DFT results

When orthorhombic Zr$_{3}$HfCN$_{3}$ in Pmm2 is calculated with LDA, the calculated band-gap energy is 0.0 eV.
We ran r²SCAN+rVV10 on orthorhombic Ta$_{2}$O$_{5}$ in Pmmn (+2% [001] uniaxial strain) and found that its calculated band-gap energy is 3.1 eV. Experiment gives unstrained Ta2O5 (phase not stated) a band gap of 3.85 eV (crystalline).
We ran AM05 on monoclinic ordered In$_{0.5}$Ga$_{0.5}$S$_{0.5}$Te$_{0.5}$ in Pm and found that its calculated band-gap energy is 0.8 eV.
When CsRb3Tl2In2Te4 in Pm is calculated with r2SCAN, the calculated band-gap energy is 1.4 eV.
When cubic ordered Zr$_{0.5}$Hf$_{0.5}$V$_{2}$ in F$\bar{4}$3m (constrained to the ZrV$_{4}$W lattice) is calculated with HSE06, the calculated band-gap energy is 0.0 eV.
We ran HSE06 on monoclinic ordered Hf$_{2}$In$_{0.5}$Ga$_{0.5}$ in C2/m and found that its calculated band-gap energy is 0.0 eV.
We ran HSE06 on tetragonal Pd$_{3}$Sc$_{2}$Mg in P4/mmm (P = 10 GPa) and found that its calculated band-gap energy is 0.0 eV.
When triclinic NiK$_{4}$Sb$_{2}$S$_{8}$ in P$\bar{1}$ is calculated with GW (G0W0 from r²SCAN), the calculated band-gap energy is 2.6 eV.
When trigonal Ga$_{2}$V$_{3}$HfC$_{2}$ in P3m1 is calculated with mBEEF, the calculated band-gap energy is 0.0 eV.
When Mg2Zn3Te5 in I-4m2 is calculated with HSE12s, the calculated band-gap energy is 2.5 eV.
When tetragonal PdRh in P4/mmm is calculated with PBEsol, the calculated band-gap energy is 0.0 eV.
We ran r2SCAN on tetragonal ZnAgCsTe$_{2}$ in I$\bar{4}$m2 and found that its calculated band-gap energy is 1.1 eV.
When ZrMoS4 in Cm is calculated with r²SCAN+D3(BJ)+SOC, the calculated band-gap energy is 0.0 eV.
When tetragonal ordered CuSn$_{0.5}$Ge$_{0.5}$Te$_{2}$ in I$\bar{4}$2m is calculated with r2SCAN, the calculated band-gap energy is 0.0 eV.
We ran HSE06 on cubic PtTiSi in F$\bar{4}$3m and found that its calculated band-gap energy is 1.7 eV.
We ran B3PW91 on rhombohedral ordered In$_{0.25}$Al$_{0.75}$As$_{0.25}$Sb$_{0.75}$ in R3m and found that its calculated band-gap energy is 1.4 eV.